Formula; Symmetry; Case; Method; Remark; Result; experiment
Si4SnGe3; Pm; -; PBEsol; -; ΔE_mix vs. Pm SiGe and Pm SiSn 13.49 meV per atom; -
(100) HfNbO₄ surface; I-4m2; 6.0 Å film; PBEsol; -; vacuum work function 2.98 eV; -
greenockite (CdS); -; -; PBEsol; doubtful; static ε_r 9.6; static permittivity = 8.9 (hexagonal, single crystal)
(010) AuCuIn₈ surface; C222; 12.2 Å film; PBE; -; vacuum work function 3.96 eV; -